DFT results

S substituting for C (SC) in Mo2GaC MAX phase (1 in 8) was studied in vdW-DF2, where its ΔE_sub equals 0.96 eV.
Fe substituting for Rh (FeRh) in Rh2CuGe (space group Fm-3m) (1 in 16) was studied in r2SCAN+rVV10, where its ΔE_sub equals 1.25 eV.
Within DFT-r2SCAN, Be substituting for Au (BeAu) in Au3Cu (space group Pm-3m) (1 in 24) is found to have a ΔE_sub of 0.28 eV.
Ag substituting for Cu (AgCu) in CuO (space group I4/m) (1 in 16) was studied in TM (remark: doubtful: it includes the strain energy of another functional's geometry), where its ΔE_sub equals 0.82 eV.
Within DFT-HSE06, As substituting for Fe (AsFe) in CuAl2-type Fe2B (1 in 16) (remark: doubtful: the cell isn't fully relaxed) is found to have a ΔE_sub of 2.25 eV.
As substituting for Rh (AsRh) in CrRh3 (space group Pm-3m) (1 in 24) was studied in DFT-PBEsol, where its ΔE_sub equals -0.28 eV.
In substituting for Sn (next to 1 Bi and 5 Sb) in Sn5BiSb4 (space group Fmmm) (1 in 15) was studied in DFT-PBEsol, where its ΔE_sub equals 0.03 eV.
Within DFT-r2SCAN, Rb substituting for Ba (RbBa) (6-fold site) in Ba3Mg2As4 (space group C2/m) (1 in 12) is found to have a ΔE_sub of 1.91 eV.
Bi substituting for Te (BiTe) (4-fold site) in Cd3Hg3Se2Te4 (space group P1) (1 in 8) was studied in r2SCAN-L (remark: doubtful: it includes the strain energy of another functional's geometry), where its ΔE_sub equals 1.26 eV.
Within DFT-PBEsol, Bi substituting for Sb (BiSb) in Y4SiSb2 (space group I-42d) (1 in 8) is found to have a ΔE_sub of 0.57 eV.
Zr substituting for La (ZrLa) in Ba2LaTaO6 (space group R-3) (1 in 4) was studied in r2SCAN+rVV10 (remark: doubtful: it includes the strain energy of another functional's geometry), where its ΔE_sub equals 0.79 eV.
Within DFT-r2SCAN, Pt substituting for Ru (PtRu) in BaLaRu2Ge2 (space group P4mm) (1 in 8) is found to have a ΔE_sub of -0.73 eV.
Within PET-OMat-S (machine-learned potential), S substituting for N (SN) (site 2 of 2) in Mg3HfTi2N6 (space group C2/m) (1 in 18) is found to have a ΔE_sub of 1.14 eV.
Au substituting for Ni (AuNi) in RuPt2NiAl4 (space group I4/mmm) (1 in 4) was studied in DFT-PBEsol, where its ΔE_sub equals 0.74 eV.
Sn substituting for In (SnIn) in Mg3Au2In (space group Pmc2_1) (1 in 4) was studied in r2SCAN+SOC (remark: doubtful: it includes the strain energy of another functional's geometry), where its ΔE_sub equals 0.30 eV.
Within PET-OMat-S (machine-learned potential), Ga substituting for Si (GaSi) (site 1 of 3) in ZrTi2Pt3Si3 (space group P3m1) (1 in 12) is found to have a ΔE_sub of 0.28 eV.